First-principles data

rev-vdW-DF2 gives adsorbed SiIOC(CH3)(CHC(CH3)(O)) on CoSi(100) with Co/Si termination (remark: close to its periodic image, so may depend on the cell's size) a shortest adsorbate-to-substrate C–Co bond distance of 2.05 Å, a shortest adsorbate-to-substrate O–Si bond distance of 1.72 Å, a shortest adsorbate-to-substrate Si–Co bond distance of 2.21 Å, a shortest Si_ads–Si_surf distance of 2.61 Å, a shortest adsorbate-to-substrate I–Co bond distance of 2.60 Å and a shortest adsorbate-to-substrate I–Si bond distance of 3.02 Å.

rev-vdW-DF2 gives Co(0001) with adsorbed CH3N(CH2)CHCH(O)N(CH3)CH3 a shortest adsorbate-to-substrate C–Co bond distance of 2.02 Å, a shortest adsorbate-to-substrate N–Co bond distance of 1.98 Å, a shortest adsorbate-to-substrate O–Co bond distance of 1.91 Å, a maximum C–N bond distance in the adsorbate of 1.52 Å, a d_C–C of the adsorbed species of 1.53 Å and an intramolecular C–O bond length of the adsorbed species of 1.37 Å.

rev-vdW-DF2 predicts that Co(acac)3 adsorbed on Al/Co-terminated CoAl(110) (acac: acetylacetonate) has a shortest adsorbate-to-substrate C–Co bond distance of 2.02 Å, a shortest adsorbate-to-substrate O–Al bond distance of 1.89 Å, a shortest adsorbate-to-substrate O–Co bond distance of 1.95 Å, a longest C-C bond length in the adsorbate of 1.52 Å, a maximum Co–O bond distance in the adsorbate of 1.97 Å and a maximum C–O bond distance in the adsorbate of 1.46 Å.

vdW-DF2 gives benzene adsorbed on bare CoSi2(111), ending in a Si-Co-Si trilayer (coverage 0.91 per nm², intact) a shortest C(adsorbate)-Co(surface) bond length of 2.27 Å.